Calculated properties

one-shot HSE06 on r2SCAN+rVV10 orbitals and geometries predicts that a freestanding (010)-oriented monoclinic Hf0.5Zr0.5O2 (P21/c) thin film with a thickness of 6 cation layers (Hf/Zr alternating plane by plane, after adsorption of 2 HF per side per 27 Å² cell) (remark: not checked against measurements; sensitive to the arrangement of H; the k-mesh can miss a band edge) has an energy from the valence band maximum to the vacuum level (average of both surfaces) of 8.40 eV, a χ (mean of both faces) of 2.77 eV and a calculated energy gap (counting any surface states) of 5.6 eV.